DFT results

We ran PBEsol on tetragonal ordered Hf0.5Zr0.5N (P4/nmm) (-2.4% biaxial strain parallel to (110)) and found that its length of lattice vector a is 3.173 Å, its c lattice constant is 17.70 Å, its density ρ is 11.10 g/cm3, its nearest-neighbor distance averaged over all atoms is 2.193 Å, its shortest Zr–neighbor distance in the first coordination shell is 2.205 Å and its maximum distance from Zr to its first-shell neighbors is 2.283 Å.

When rhombohedral ScBN2 (R-3m) is calculated with PBE (remark: doubtful), the electronic DOS in a window of about ±0.2 eV centered on the Fermi energy is 0.159 states/eV per atom.

When TiLi2Al (Fm-3m) is calculated with PBE, the elastic stiffness c44 is 72.46 GPa, the ν_VRH is 0.190, the longitudinal wave velocity of the polycrystalline aggregate is 6.949 km/s, the S-wave velocity of the polycrystalline material is 4.299 km/s and the Debye temperature derived from elastic moduli is 573.9 K.

We ran PBE on Cd2Zn4S3Te3 (Cm) (+2% biaxial strain in the (001) plane) and found that its cell volume per atom is 27 Å³/atom.

We ran PBEsol on monoclinic Mn5O8 (C2/m) (+2% biaxial strain parallel to (001)) (remark: doubtful: this method may have relaxed the cell to another structure than the given one) and found that its magnetic moment is 0.1 μ_B/atom.

We ran r2SCAN on Ba2WTeO8 (I-4) and found that its CBM effective mass is 0.96 m_0.

We ran PBEsol on TeO2 (P43212) (remark: doubtful) and found that its nearest-neighbor distance averaged over all atoms is 1.918 Å and its shortest Te–X distance (X any atom) is 1.918 Å.

When rhombohedral Pt3NiAl4 (R3) (+2% [1-100] uniaxial strain) is calculated with PBEsol, the cell volume per atom is 14 Å³/atom.